Calculated properties

the aqueous cleavage of the B-O bond of B(OH)2-OSi(OH)3 (a cluster model of borosilicate glass) by HF, 6 further explicit waters, etchant at 1 mol/L, associative path by LC-ωPBE-D3(BJ)/SMD//B3LYP-D4 (remark: this method missed its lab check) -> Gibbs energy change ΔG for forming the prereaction complex from the separated reactants at 25 °C 12.3 kJ/mol, first transition-state free energy with respect to infinitely separated reactants (boron–fluorine bond formation and hydrogen transfer, 25 °C) 48.9 kJ/mol, relative Gibbs energy of intermediate 1 (adduct, 25 °C, separated reactants = 0) 16.0 kJ/mol, Gibbs free energy of the second transition state (H transfer) relative to the separated reactants at 25 °C 31.2 kJ/mol, Gibbs free energy of the second intermediate (adduct) relative to the separated reactants at 25 °C 31.1 kJ/mol, relative Gibbs energy of TS3 (B-O scission, 25 °C, separated reactants = 0) 43.1 kJ/mol
F-covered anatase TiO2(101) surface with 5.2 nm⁻² terminal and 5.2 nm⁻² bridging F, O atom (bonded to H and C, and to Ti of the surface; donating an H bond to F) of intact adsorbed iPrOH, adsorbed at an areal density of 0.86/nm² by r2SCAN+rVV10 -> oxygen–hydrogen bond length 0.97 Å, oxygen–carbon bond length 1.48 Å, O(adsorbate)-Ti(surface) bond distance 2.15 Å, r(H···F) as hydrogen-bond donor 1.84 Å, vertical position with respect to the top non-H surface atom prior to adsorption 0.1 Å
gaseous AlMe2(iPr), name: isopropyldimethylaluminium by binary-encounter-Bethe (BEB) theory on G0W0 levels//ωB97X-D3(BJ) (remark: this method missed its lab check) -> maximum total ionisation cross section by electron impact 19.2 Å²
H diffusion in bulk fcc Ir by RPBE (remark: the same calculation in r2SCAN missed its lab check) -> sum of migration energy and any defect formation energy 0.31 eV
bare RuO2(110), ordered monolayer of the phosphonic acid C12H27O3P (R-PO(OH)2 → RPO3H* + H*, R = dodecyl, H* on a surface anion), 2.55 molecules per nm², 1 per cell by rev-vdW-DF2 (remark: not checked against measurements; r2SCAN+rVV10's magnetism here may be an artefact) -> substrate work function before coating 5.69 eV
a CuInP2S6-type monolayer of CuInP2Se6, at -4% biaxial strain, relaxed from a polar start, dipole pointing down by r2SCAN+rVV10 (remark: this method missed its lab check; it has no polar well) -> mobile-cation height above the midplane -0.025 Å
cation-deficient wurtzite Zn0.67Mg0.33O with 6.25% of cation sites vacant to compensate Sc on 12.5% of cation sites, fully relaxed, single Zn23Mg16Sc6O48 SQS by DFT-HSE06 (remark: not checked against measurements; functionals disagree widely) -> kt2 (electromechanical coupling) 27.8 %
aqueous cleavage of the Si-H bond of SiH(NH2)2-H (a cluster model of hydrogen-rich nitride or polysilazane) by F⁻, 1 M etchant, 3 more waters treated explicitly, associative channel by r2SCAN-D4/SMD//B3LYP-D4 (remark: this method missed its lab check) -> Gibbs free energy barrier at 25 °C (largest rise from the reactants or any preceding minimum) 70.2 kJ/mol, log₁₀(k_TST/s⁻¹) per bond (25 °C, [etchant] = 1 M) 0.5
α-cristobalite SiO2(101) with 4.9 single silanols per nm², band of the symmetric Ru-C stretch of CH bonded to two C and Ru (one mode per cell) at the reacting site before the step O-Ru(C5H5)* + H2O + H2O → O-Ru(OH)* + CpH + H2O (earlier: RuCp2 binds at O-H and loses Cp as CpH), 1.6 nm² cell by DFT-PBEsol (remark: not checked against measurements; less sure, as it couples to atoms that were held) -> per-cell infrared absorption intensity for light polarized normal to the surface 9.0 km/mol
amorphous InGaZnO4 cooled from the melt at 270 K/ps, O atom (neighbours Ga at 1.81 Å (which has 4 O), Zn at 1.95 Å (5 O), In at 2.14 Å (5 O)), quenched structure 6, no defects, broadening of 1 eV, energy axis shifted so the ZnO peak matches experiment by r2SCAN with half a core hole (remark: not checked against measurements; a learned potential made the glass) -> O K-edge absorption cross section at the 1st of 2 peaks 0.77 Mb, O K-edge absorption cross section at the 2nd of 2 peaks 1.02 Mb
ordered GeSe0.25S0.75 in P-1, Al_Ge, ordered compound, not a random alloy, Wyckoff site 2i, 3 × S at d_avg = 2.44 Å by DFT-HSE06 (remark: a charge may not be stable; not checked against measurements) -> zero-phonon line for hole capture in charge state -1 0.82 eV, Franck–Condon shift for hole capture at charge -1 0.53 eV, average phonon energy for hole capture in charge state -1 19 meV, lower limit on the Huang–Rhys factor for hole capture by a center of charge -1 27.2, classical barrier for nonradiative hole capture in charge state -1 0.04 eV
*SiBrI → *SiBr + *I on Mo5Si3(110) (Si-terminated) by RPBE//rev-vdW-DF2 -> activation barrier relative to the adsorbed reactant 0.33 eV
amorphous In-Ga-Zn oxide (In:Ga:Zn = 4:1:1), In atom (neighbours O at 2.17, 2.21, 2.24, 2.25 and 2.26 Å; H at 1.85 Å; nearest metal Ga at 3.20 Å; 1.85 Å from the defect) at an O vacancy with one H 3.7 Å away (charge -1; as H on metal; the missing O was bonded to 4 In; the metals nearest to the vacant site are Ga at 1.7 Å, In at 1.7 Å, In at 1.8 Å, In at 3.2 Å and Zn at 3.6 Å) by DFT-r2SCAN (remark: such values missed their lab check, which had only other elements; a learned potential made the glass; it may ionize in a larger cell; metals trap two of the electrons, and in HSE06 such forms are almost never as stable as charge +1) -> QCC C_Q for In-115 168 MHz, quadrupolar asymmetry parameter η_Q 0.72
interstitial H in the Si3N4/Si(111) interface region, z = 0.6 Å into a-Si3N4 (z = 0 at interface 1), nearest bonded atoms 1 N at q = +1 and 1 Si at q = -1 by DFT-r2SCAN (remark: one site in one model; one charge is only metastable; the glass itself may hold the carrier; its rebonding leaves an atom further out short of a bond; the same calculation in HSE06 missed its lab check) -> (0/-1) charge transition level above the Si VBM -0.09 eV
NiGe in Pnma, structure type MnP, b < a < c, shear plane (101), shear direction [010], all other σ_ij = 0 by RPBE -> τ_true at shear strain γ = 1.4% 1.13 GPa, τ_true at shear strain γ = 3.5% 2.78 GPa, τ_true at shear strain γ = 7% 5.12 GPa, τ_true at shear strain γ = 8.8% 5.93 GPa, τ_true at shear strain γ = 10.5% 6.46 GPa, τ_true at shear strain γ = 11.9% 6.32 GPa
aqueous oxidation of the Si-H bond of Si-H on the dimer of a nine-atom cage cut from Si(100) and capped with H (a cluster model of silicon) by H2O2, 3 additional H2O treated explicitly, etchant at 1 mol dm⁻³, oxidation in one elementary step as an alternative to the lowest route found by ωB97M-V/C-PCM//B3LYP-D4 (remark: this method missed its lab check) -> Gibbs free energy barrier at 25 °C (largest rise from the reactants or any preceding minimum) 148.5 kJ/mol
interstitial C near the interface of SiO2 on Si(001) (model 2), 1.3 Å into the Si from interface 1, bonded to 3 Si at charge +1, bonded to 3 Si at charge -2 by DFT-HSE06 (remark: one site in one model; one charge is only metastable; its rebonding leaves an atom further out short of a bond; this method missed its lab check; includes rebonding) -> E − E_v of Si for the vertical -2 → -1 transition 1.16 eV, E_relax after vertical transition (-2 → -1) 0.30 eV, ΔQ (-1/-2) 4.7 amu^½ Å
Si dangling bond (backed by three O) with added SH near the interface of SiO2 on Si0.75Ge0.25(001) strained to Si, 3.6 Å from interface 2 on the amorphous SiO2 side by DFT-HSE06 (remark: one site in one model; its depth differs with its charge) -> net spin moment, q = 0 0.00 μ_B
Cu in Fm-3m, Zr-F pair (Zr on Cu's site and F on Cu's site), 108-site supercell, 4.49 Å apart, on lattice sites 4.37 Å apart, sharing 1 host neighbour by PBEsol on rescaled r2SCAN geometries (remark: the same calculation in r2SCAN missed its lab check on indium's pairs in Cu and Ag; the interaction reaches far, so further shells and periodic images may matter) -> binding energy E_b (positive values indicate an attractive interaction) 0.069 eV
Si_Hf near the a-HfO2/a-InGaZn4O7 interface, at a depth of 2.5 Å in amorphous HfO2 from interface 1, 7-fold coordinated by O by DFT-r2SCAN (remark: one site in one model; shallow levels aren't counted; includes a wider rearrangement of the stack) -> most stable defect charge state with the Fermi energy at the amorphous InGaZn4O7 valence-band edge 2 e, charge state of lowest formation energy at the conduction band minimum of amorphous InGaZn4O7 0.00 e
amorphous In-Ga-Zn oxide (In:Ga:Zn = 3:1:2), O atom (bonded to 4 In; 3.18 Å from the defect) at interstitial H (charge -1; as a hydroxyl; nearest metals Zn at 2.6 Å, In at 2.8 Å, Ga at 2.8 Å, In at 2.8 Å and Zn at 2.9 Å) by LAK on r2SCAN geometries (remark: such values missed their lab check; a learned potential made the glass; it may ionize in a larger cell; metals trap two of the electrons, and in HSE06 such forms are almost never as stable as charge +1) -> electric quadrupole coupling constant C_Q of the O-17 nucleus 3.25 MHz
beryllium and hafnium co-doped GaN, hexagonal BN-like polymorph with planarity enforced, 8.33% and 8.33% of cation sites respectively, fully relaxed, single Ga40Be4Hf4N48 SQS by r2SCAN+rVV10 -> effective coordination number of N 3.4, mean N bond length 1.924 Å
amorphous In-Ga-Zn-O (In:Ga:Zn = 3:1:1), In atom (bonded to 5 O; 3.53 Å from the defect) at an O vacancy (charge +2; the missing O was bonded to 3 In and 1 Zn; nearest metals In at 2.5 Å, In at 2.6 Å, Zn at 2.7 Å, In at 2.9 Å and In at 3.4 Å) by DFT-r2SCAN (remark: such values missed their lab check, which had only other elements; a learned potential made the glass) -> QCC C_Q for In-115 113 MHz, quadrupolar asymmetry parameter η_Q 0.73
Al substituting for Si at the (211) twin boundary in C11b WSi2, most compressed Si substitutional site, solute coverage 1/0.85 nm⁻² by DFT-r2SCAN (remark: not checked against measurements) -> energy change on moving the solute from a substitutional site in bulk WSi2 to the segregation site 0.38 eV
fluorite CaF2, O_F–Na_Ca pair, charge +2, Cs symmetry, local vibrational mode: the 2nd highest of 2 by DFT-r2SCAN (remark: the structure may be metastable in r2SCAN; the structure changed as it relaxed) -> harmonic wavenumber 550 cm^-1, ω_harm (72-site cell, 1 k-point) 553 cm^-1, harmonic wavenumber after ¹⁶O → ¹⁸O isotopic substitution of the defect's oxygen 533 cm^-1
ordered In0.75Al0.25As in P-43m, Se_As, ordered alloy, at the chemical-potential limit that minimizes the defect formation energy, μ_Se = -1.12 eV and μ_As = -0.42 eV referenced to the elements by r2SCAN+rVV10 with HSE06 band edges + a hydrogenic model with r2SCAN's band mass (remark: not checked against measurements) -> defect formation energy of the 0 charge state for E_F at the valence band edge 0.51 eV
diamond-cubic Ge in Fd-3m, Ga on Ge's site next to a vacancy of Ge, at the measured lattice, charge 0, spin 1/2, about Cs symmetry, nucleus: Ge with 4 Ge at 2.45 to 2.48 Å, 2.48 Å from the atom with the most spin, mean of 2 alike by DD-PBE0 on HSE06 geometries (remark: sensitive to the k-mesh; rough, as it's sensitive to the k-mesh; the isotropic part lacks core polarization) -> isotropic hyperfine coupling A_iso of the ⁷³Ge nucleus -8.02 MHz, ⁷³Ge axial hyperfine parameter b (defined by A∥ = a + 2b) -2.14 MHz
InP, Si_In–Cd_In pair, charge 0, atom: Si with 4 P at 2.26 to 2.30 Å, part of the defect by DFT-r2SCAN -> Si Bader charge q (ground state) 1.84 e
one-OH-one-H-per-dimer Si(100)-(2×1) with all OH on the same side of the row, etch step (*Si)2(*SiH)Si(OH) + HBr(g) → (*Si)2SiBr(OH) + *SiH2 (HBr breaking the Si-Si dimer bond), simulation cell with a 1.18 nm² cross-section parallel to the surface by r2SCAN+rVV10 (remark: not checked against measurements; a proton is already shared or passed in the adsorbed state; the surface is metastable, as it has a lower form) -> reactant adsorption energy before reaction (negative means binding) -0.51 eV
Ca-doped polar orthorhombic Hf0.5Zr0.5O2 (Pca2₁) with Ca on 6.25% of cation sites and charge-compensating vacancies on 3.12% of O sites, biaxially strained (0%) (111) film, single Hf15Zr15Ca2O62 SQS, coherent polarization reversal through the tetragonal structure by DFT (LDA) (remark: the same calculation in r2SCAN+rVV10 missed its lab check; the tetragonal structure is distorted; real films switch at far lower fields) -> intrinsic coercive field for forward switching, from the steepest slope of the energy path 12.0 MV/cm, E_c (intrinsic, max. path slope, backward) 9.7 MV/cm
MoS2, PKA on the S sublattice, 2H, bonded to 3 Mo, 150-atom periodic cell, 0 K, lattice optimised with r2SCAN+rVV10, PKA direction about 3° off the backward extension of a bond, 98° from the closest bond, 133° off the c axis, path 0.2 Å from the S atom lying 4.8 Å ahead, E_R = 9.09 eV (single run) by r2SCAN molecular dynamics -> displacement of the primary knock-on atom from its lattice site at 4.37 fs 0.32 Å, displacement of the primary knock-on atom from its lattice site at 5.93 fs 0.43 Å, displacement of the primary knock-on atom from its lattice site at 9.18 fs 0.65 Å, displacement of the primary knock-on atom from its lattice site at 12.61 fs 0.87 Å, displacement of the primary knock-on atom from its lattice site at 18.29 fs 1.20 Å, displacement of the primary knock-on atom from its lattice site at 27.29 fs 1.64 Å
ZnO (P63mc) with As on 2.78% of the Zn sites (1.2×10²¹ cm⁻³), periodic array of neutral dopants, at the undoped r2SCAN lattice, site symmetry m, no spin-orbit coupling by TASK on r2SCAN geometries (remark: not checked against measurements; another form is close in energy, and other methods may prefer it) -> penetration of the Fermi level into the conduction band of the impurity-free host with as many electrons in a uniform positive background 1.150 eV